crystal & symmetry & theory & cell parameter a [Å] & c-axis lattice parameter [Å] & crystallographic density D$_x$ [g/cc] & average nearest-neighbour interatomic distance [Å] \\
\hline
SbFeNi$_2$O$_6$ & R3, No. 146 & PBE & 5.115 & 13.83 & 6.214 & 1.967 \\
Nb$_2$TaCN$_2$ & P$\bar{6}$m2, No. 187 & PBEsol & 2.962 & 8.559 & 10.39 & 2.211 \\